r2SCAN+rVV10 predicts that MoOCl4 adsorbed on a full inhibitor layer of pyridine (bound by pyridine → C5H4N* + ½ H2; 4.6 per nm²) on bare (110) face of molybdenum (1.54 nm² cell) (remark: not checked against measurements; the adsorbed precursor is ionized, so this holds only at about one per cell) has a molecular adsorption energy (negative if bound) of -2.85 eV.

r2SCAN+rVV10 predicts that a surface O atom (bonded to Zn and Ga, and to C of the adsorbate; 0.5 Å below the adsorbate-free surface's top heavy atom) beside intact adsorbed CO2 on amorphous InGaZnO4 bearing 6.9 OH groups per square nanometer (coverage 0.86 per nm²) (remark: one small patch, and a learned potential made the glass; the surface is metastable, as it has a lower form; at best metastable, as a reacted form is lower; a bond of the surface opens) has a d_O-Zn of 1.94 Å, a d_O-Ga of 2.04 Å and a surface–adsorbate O–C bond length of 1.38 Å.

r2SCAN-D4/SMD//B3LYP-D4 predicts that the wet-etch step in which aqueous OH⁻ breaks the Si-O bond of SiH2(OH)-OSiH3 (a cluster representing HSQ) (3 further explicit waters, etchant at 1 mol/L, associative path) (remark: this method missed its lab check) has a ΔG of the reactant complex vs. separated reactants (25 °C) of -18.0 kJ mol⁻¹, a first transition-state Gibbs energy referenced to infinitely separated reactants (silicon–oxygen bond formation and 2 hydrogen transfers, 25 °C) of 25.9 kJ mol⁻¹, a ΔG(INT) vs. separated reactants (adduct, 25 °C) of 5.1 kJ mol⁻¹, a Gibbs free energy of TS2 (Si–O bond cleavage) relative to the separated reactants at 25 °C of 14.4 kJ mol⁻¹ and a Gibbs energy ΔG of the post-reactive complex relative to the reactants at infinite separation (25 °C) of -23.8 kJ mol⁻¹.

PBE0-D3(BJ)//ωB97X-D3(BJ) gives the gas-phase dissociative electron attachment e⁻ + IrCp(thf) → IrCp⁻ + THF (thf: tetrahydrofuran) (remark: not checked against measurements; a ground state's spin is unsure) a thermochemical threshold at 0 K of 0.07 eV.

transition-state theory on r2SCAN-D4//PBE0-D3(BJ) predicts that the gas-phase reaction Se(NEtMe)2 → Se(NHMe)(NEtMe) + C2H4 (remark: not checked against measurements) has a log10 of the HPL rate constant k∞ in s⁻¹ at 200 °C of -13.9, a log10 of the HPL rate constant k∞ in s⁻¹ at 300 °C of -9.2 and a log10 of the HPL rate constant k∞ in s⁻¹ at 400 °C of -5.8.

r2SCAN+rVV10 gives Ag single atom on defective free-standing 1H-MoSe2 monolayer with one missing Mo atom (remark: this method missed its lab check) a depth of the deepest binding site below the free-atom energy (positive if bound) of 3.70 eV, a ΔE at the most stable site vs. bulk Ag of -0.54 eV and a relative energy of the deepest site (zero: adatom on pristine sheet) of -2.86 eV.

r2SCAN with a full core hole gives an O atom (of a hydroxyl; neighbours Ga at 1.91 Å (which has 4 O), Ga at 1.95 Å (4 O); H at 0.993 Å; 0.99 Å from the defect) at interstitial H (charge +1; as a hydroxyl; nearest metals Ga at 2.4 Å, Ga at 2.5 Å, Ga at 2.5 Å, Ga at 2.7 Å and In at 3.2 Å) in amorphous In-Ga-Zn oxide (In:Ga:Zn = 1:3:2) (1 eV broadening, energy scale calibrated to ZnO's measured peak) (remark: not checked against measurements; a learned potential made the glass) a peak absorption cross section at the oxygen K edge (1st peak out of 2) of 0.95 Mb and an oxygen K-edge photoabsorption cross section at peak 2 of 2 of 1.73 Mb.

r2SCAN + spin-orbit coupling gives rock-salt YBi [Fm-3m] (r2SCAN structure) (remark: without dispersion, so weakly bound layers or chains may lie too far apart) a specific Sharvin conductance, (001) plane of 0.121 ×10¹⁵ S/m², a specific Sharvin conductance, (110) plane of 0.124 ×10¹⁵ S/m² and a specific Sharvin conductance, (111) plane of 0.127 ×10¹⁵ S/m².

transition-state theory with Eckart tunneling on ωB97M-V//ωB97X-D3(BJ) gives the reaction of Co(CH2CHCH2)(CO)3 with SiH2Cl2 to form Co(SiHCl2)(CO)3 and CH3CHCH2 in the gas phase (remark: not checked against measurements; part of the path wasn't followed, so the barrier may be higher) a base-10 logarithm of the high-pressure-limit probability of reaction per collision at 100 °C of -15.5, a base-10 logarithm of the high-pressure-limit probability of reaction per collision at 200 °C of -13.5, a base-10 logarithm of the high-pressure-limit probability of reaction per collision at 300 °C of -12.1 and a base-10 logarithm of the high-pressure-limit probability of reaction per collision at 400 °C of -11.1.

DD-PBE0 on HSE06 geometries gives the nitrogen-gallium pair (N_O–Ga_Si) in α-quartz SiO2 (charge 0, spin 1, about C1 symmetry, nucleus: O with 2 Si at 1.59 to 1.62 Å, 2.63 Å from the atom with the most spin) a ¹⁷O hyperfine coupling (Axx + Ayy + Azz)/3 of -8.42 MHz, an A_dip(¹⁷O) (A∥ = A_iso + 2A_dip) of -2.30 MHz, a ¹⁷O quadrupolar coupling constant CQ of -5.28 MHz and a site spin magnetisation (Voronoi-cell integration) of 0.027 electrons.

rev-vdW-DF2 predicts that P2 adsorbed on the Si-terminated (112) surface of tetragonal MoSi2 (remark: this method missed its lab check; the surface itself rearranges) has a formation energy with PH3(g) and H2(g) as reference states of -2.03 eV.

DFT-PBEsol gives LaIr2Ge2 [P4/nmm] (r2SCAN structure) a ⟨vF⟩ of 4.51 ×10⁵ m/s.

DFT-PBEsol predicts that W segregant at the Ti-terminated Ru(0001)/TiN(111) coincidence interface (one solute atom per 1.01 nm², matched at 16:13 surface cells, rotated by 13.9°, TiN strained by 0.3% and 0.3%) (remark: not checked against measurements; an idealized interface, with no sites tried inside the TiN) has a solute segregation energy to the lowest-energy site from a substitutional site in bulk Ru (negative if bound) of -0.11 eV.

r2SCAN+rVV10 predicts that the reaction [C5H7O2]* + Mo(C6H6)2 → [C5H7O2]Mo(C6H6)* + C6H6 at a full inhibitor layer of acetylacetone (enol) (bound by Hacac → C5H7O2* + ½ H2; 2.7 per nm²) on bare (110) face of tungsten (1.48 nm² cell) (remark: not checked against measurements; a spectator ligand has slipped on or left its metal; a structure isn't fully relaxed) has a ΔE_rxn (separated reactants → separated products) of 0.02 eV.

hybrid DFT (HSE06) predicts that the oxygen-silicon pair (O_i–Si_In) in bixbyite In2O3 (in its lowest form at each charge) (remark: not checked against measurements) has a charge-state +1 relaxation volume, Fermi level pinned to the valence band edge of -3.6 Å³, a charge-state +1 relaxation volume, Fermi level pinned to the conduction band edge of 2.3 Å³, a lower bound over defect orientations of the formation energy change per unit tensile biaxial strain in the (001) plane, charge +1, Fermi level at VBM of 13 meV/%, a maximum dE_f/dε over defect orientations for biaxial tensile strain in the (001) plane, q = +1, EF at the VBM of 79 meV/%, a minimum ∂E_form/∂ε over orientations, uniaxial tension along [110] with lateral relaxation, charge state +1, Fermi level at Ev of -42 meV/% and a maximum strain derivative of the defect formation energy over orientations, uniaxial tension along [110], charge state +1, Fermi level at the VBM of 59 meV/%.

r2SCAN on PBEsol geometries gives oxygen atoms randomly occupying nitrogen lattice sites in Ta2N [No. 164] (3.0 per 100 lattice sites, or 9% of the N sites) a N(EF) of 0.40 states/(eV atom).

DFT (r2SCAN) predicts that an extra Sb atom in FSG dielectric (SiOF) (7% F) (charge +1, Fermi level at mid-gap, mean over cells' lowest sites) (remark: not checked against measurements; the glass is a bond-switching model) has a heat of solution relative to bulk Sb of 3.13 eV and a solution energy relative to a free antimony atom of 0.59 eV.

ωB97M-V/SMD//B3LYP-D4 with no outer waters predicts that the aqueous equilibrium [Zr(OH)2(H2O)6]²⁺ + H2O2 ⇌ [Zr(O2)(H2O)6]²⁺ + 2 H2O (ligand, in any protonation state: peroxide) (remark: not checked against measurements, and ωB97M-V/SMD's mean absolute error on binding constants is 8.1 log units) has a base-10 logarithm of the equilibrium constant at 25 °C of 5.5 and a ΔrG° at 25 °C of -31.3 kJ mol⁻¹.

r2SCAN+rVV10 predicts that the 6-cation-layer unsupported (001) slab of anatase TiO2 (space group I41/amd) (2×2 cell, with 3 HF taken up on each face per 57 Å² cell) (remark: not checked against measurements) has a surface stress fxx (x along the 7.55 Å cell edge, tensile > 0) of 0.11 N/m, a surface stress τ transverse to the 7.55 Å unit-cell edge (τ > 0 tensile) of 1.51 N/m and a magnitude of the shear component of the surface stress along the 7.55 Å axis of 0.00 N/m.

ωB97M-V//ωB97X-D3(BJ) gives gaseous V(SH)2⁺ (triplet, cation of: bis(sulfanyl)vanadium) a ΔE_elec (quintet − triplet) of 0.60 eV.

scalar-relativistic CCSD(T) predicts that an isolated pair of neutral Ar and Sr atoms (lowest electronic state found, relative to the separate atoms) (remark: not checked against measurements) has an energy relative to the separated atoms at R = 1.6 Å of 18.93 eV, an energy relative to the separated atoms at R = 1.8 Å of 9.799 eV, an energy relative to the separated atoms at R = 2 Å of 5.002 eV, an energy relative to the separated atoms at R = 2.2 Å of 2.562 eV, an energy relative to the separated atoms at R = 2.4 Å of 1.356 eV and an energy relative to the separated atoms at R = 2.6 Å of 0.766 eV.

scalar-relativistic r2SCAN gives an isolated neutral Mn–Ba atom pair (lowest electronic state found) a highest occupied orbital eigenvalue εH at 0.3 Å of -3.33 eV, a highest occupied orbital eigenvalue εH at 0.35 Å of -4.42 eV, a highest occupied orbital eigenvalue εH at 0.4 Å of -4.79 eV, a highest occupied orbital eigenvalue εH at 0.45 Å of -3.07 eV, a highest occupied orbital eigenvalue εH at 0.5 Å of -2.58 eV and a highest occupied orbital eigenvalue εH at 0.6 Å of -2.46 eV.

DFT-PBEsol gives magnesium and tantalum co-doped zinc blende GaN, 25 at.% Mg and 12.5 at.% Ta on the cation sublattice (stress-free, one quasi-random Ga30Mg12Ta6N48 cell) (remark: not checked against measurements) an energy above the wurtzite phase of 56.4 meV per formula unit.

r2SCAN-D4//ωB97X-D3(BJ) gives the loss of SiH3O from (SiH3)2O to give SiH3 in the gas phase (remark: not checked against measurements) a bond dissociation energy at 0 K of 5.14 eV.

rev-vdW-DF2 gives an ordered monolayer of the phosphonic acid C12H27O3P (R-PO(OH)2 → RPO3H* + ½ H2, R = dodecyl) on Cu(111) (clean surface) (4.55 molecules per nm², 1 per cell) (remark: this kind of calculation missed its lab check; such changes were mostly too negative) a work function shift relative to the uncoated surface of -1.04 eV.

HISS gives interstitial hydrogen in amorphous indium gallium zinc oxide (In:Ga:Zn = 4:2:3) (Fermi level at the conduction band minimum, against ½H2) (remark: a learned potential made the glass; the activation energy is too high, to judge by measurements) a σ over samples of min E_f + Em (long-range), charge +1 of 0.12 eV.

PBEsol on rescaled r2SCAN geometries gives a free-standing 0.45 nm thick (112) film of NbAs [I41md] (4 atomic layers, unlike faces with the top one Nb-terminated) a smearing-broadened DOS(EF) for an in-gap Fermi level of 0.0880 states/(eV atom).

HSE06-D3(BJ)//r2SCAN+rVV10 with a ωB97M-V cluster correction gives the etch step (*Ge)2(*GeH)Ge(OH) + HCl(g) → (*Ge)2(*GeH)GeCl + H2O(g) (HCl replacing OH) on germanium (100)-(2×1) surface whose dimers each carry one OH and one H, with OH always on the same side of the row (at the Ge that starts bonded to O at 1.80, Ge at 2.44, Ge at 2.45 and Ge at 2.52 Å, whose 1.80 Å bond breaks, 1.28 nm² cell) (remark: r2SCAN+rVV10 missed its lab check on barriers; a higher saddle may lie on the way; the saddle covers only a later part of the step) an activation energy barrier with the start of the path taken as zero of 0.11 eV, a transition-state energy relative to the separated reactants of -0.50 eV and an overall Ea (max. rise from any state to a later one, incl. desorption) of 0.58 eV.

rev-vdW-DF2 gives the ring species cyclo[CCHCH2CHCHCHCHCH] adsorbed on Si-terminated IrSi(011), axes ordered b < a < c a shortest interfacial C–Ir bond, adsorbate C to surface Ir of 2.07 Å, a shortest interfacial C–Si bond, adsorbate C to surface Si of 1.92 Å and a maximum C-C bond length within the adsorbate of 1.58 Å.

CCSD(T)//ωB97X-D3(BJ) predicts that the gas-phase dissociative ionization e⁻ + InH2(SiMe3) → InH2 + SiMe3⁺ + 2 e⁻ (remark: not checked against measurements) has a thermochemical threshold at 0 K of 8.95 eV.

detailed balance with unit sticking on rev-vdW-DF2 predicts that Ru(dmbd)(CO)3 adsorbed on Al-terminated RuAl(100) (dmbd: 2,3-dimethylbutadiene) (remark: this method missed its lab check on binding energies) has a log10(k_des/s⁻¹) at 200 °C of 6.3, a log10(k_des/s⁻¹) at 300 °C of 8.6 and a log10(k_des/s⁻¹) at 400 °C of 10.2.

r2SCAN+rVV10 gives wurtzite GaN with Ca on 16.7% of the cation sites and Ta on 8.33% of the cation sites (stress-free, one quasi-random Ga36Ca8Ta4N48 cell) (remark: this method missed its lab check) a basal-plane high-frequency permittivity ε∞,11, 3 ∥ c of 5.77 and an ε∞ (E ∥ c) of 5.87.